Task: estimate the r2SCAN meta-GGA result for Hf2ZnGa3 in Cmmm.
Answer: shear modulus μ 73 GPa and elastic modulus (E) 181 GPa

Q: What does r2SCAN meta-GGA give for Ba$_{7}$Sr$_{16}$MgFe$_{16}$N$_{32}$ in Pm, #6?
A: The magnetic moment per atom is 0.00 μB/atom.

Task: estimate the HSE06 hybrid DFT result for BaSi$_{2}$S$_{5}$ in I$\bar{4}$2m, #121.
Answer: theoretical E$_{g}$ (direct) 4.23 eV and theoretical E$_{g}$ (with SOC) 4.23 eV

Task: estimate the r2SCAN meta-GGA result for tungsten silicide (W$_{2}$Si) in P4/mmm, #123.
Answer: volume per atom 14.7 Å3/atom

Task: estimate the r2SCAN meta-GGA result for a (10$\bar{1}$4)-oriented surface of hafnium tantalum carbide (HfTaC$_{2}$) in R$\bar{3}$m, #166.
Answer: H adsorption energy (r2SCAN) 0.10 eV, ΔE$_{ads}$(CH$_{3}$) at the r²SCAN level 1.06 eV and r²SCAN adsorption energy difference ΔE_H − ΔE_CH$_{3}$ -0.96 eV

Task: estimate the r2SCAN+rVV10 result for radium tin telluride (RaSn$_{12}$Te$_{13}$) in R$\bar{3}$, #148.
Answer: ΔE$_{f}$ -0.39 eV per atom

Task: estimate the DFT (PBEsol) result for the Ni-Al-Sn compound Ni$_{2}$AlSn$_{2}$ in P$\bar{3}$m1, #164.
Answer: bulk elastic modulus 107 GPa

Q: What does r2SCAN meta-GGA give for ThMnAsN in P4/nmm?
A: The volume per atom is 19.0 Å3/atom.

Q: What does r2SCAN meta-GGA give for titanium ruthenium aluminum silicide (Ti$_{3}$Ru$_{6}$AlSi$_{2}$) in Immm, #71?
A: The volume per atom is 13.4 Å3/atom.

Task: estimate the r2SCAN+rVV10 result for La$_{4}$Sb$_{2}$O in I4/mmm, #139.
Answer: bulk elastic modulus 70 GPa

Q: What does HSE06 hybrid DFT give for lead zirconium oxide (Pb$_{3}$ZrO$_{8}$) in P2, #3?
A: The magnetic moment per atom is 0.00 μB/atom.

Task: estimate the r2SCAN meta-GGA result for D022 VNi$_{3}$.
Answer: magnetic moment per atom 0.00 μB/atom

Q: What does r2SCAN meta-GGA give for a neutral iron monovacancy in Fe-Ru-Al compound FeRuAl$_{4}$ in F222, #22?
A: The change in net spin moment caused by a single vacancy is 1 μB.

Q: What does r2SCAN+rVV10 give for scandium zirconium nitride (Sc$_{3}$Zr$_{5}$N$_{8}$) in R$\bar{3}$m, #166?
A: The shear modulus μ is 177 GPa and the elastic modulus (E) is 429 GPa.

Q: What does r2SCAN meta-GGA give for sodium scandium titanium nitride (NaScTi$_{6}$N$_{8}$) in Fm$\bar{3}$m, #225?
A: The ΔE$_{f}$ is -1.72 eV per atom.

Q: What does r2SCAN meta-GGA give for a (110)-oriented surface of La-Co-Sn compound LaCoSn$_{2}$ in Cmcm, #63?
A: The non-dissociative NH$_{3}$ adsorption energy with the r2SCAN functional is -0.84 eV.